Calculated properties

We ran DD-PBE0 on HSE06 geometries on the point defect Ir_i in alpha-quartz silicon(IV) oxide in P3_221 (charge 0, spin 1/2, about C1 symmetry, nucleus: Si with 4 O at 1.61 to 1.63 Å, 2.67 Å from the atom with the most spin) and found that its net spin on the atom (in its Voronoi cell) is -0.001 electrons.
When W on Hf's site in HfO2 in Pca21 (charge -3, spin 1/2, about C1 symmetry, nucleus: Hf with 7 O at 2.06 to 2.20 Å, 3.48 Å from the atom with the most spin) is calculated with DD-PBE0 on HSE06 geometries (remark: the electron may be partly the host's own), the net spin on the atom (in its Voronoi cell) is 0.003 electrons.